Cd2 Ge1 P4 Sn1(100) surface (I-4), 5.8 Å film; DFT (r2SCAN); mean distance to the closest neighbouring atom: 2.378 Å; distance between the top and bottom atomic planes of the slab: 5.439 Å; minimum interatomic distance: 2.192 Å
In1 Y8 Zn2(110) surface (C2/m), 14.4 Å film; DFT (LDA); density of states N(E) averaged over approximately E<sub>F</sub> ± 0.2 eV: 1.178 states/eV per atom